Task: estimate the HSE06 result for monoclinic Yb2PaN3 (C2/m, No. 12).
Answer: calculated smallest valence-to-conduction band separation at the same k-point 0.28 eV

Task: estimate the r2SCAN result for monoclinic PdZr2S4 (C2/m, No. 12).
Answer: calculated smallest valence-to-conduction band separation at the same k-point 0.53 eV

Task: estimate the HSE06 result for monoclinic W3S11 (P21/m, No. 11).
Answer: calculated smallest valence-to-conduction band separation at the same k-point 0.74 eV and calculated SOC-corrected band gap 0.70 eV

Task: estimate the r2SCAN result for trigonal Y4O5Se (P-3m1, No. 164).
Answer: calculated smallest valence-to-conduction band separation at the same k-point 3.00 eV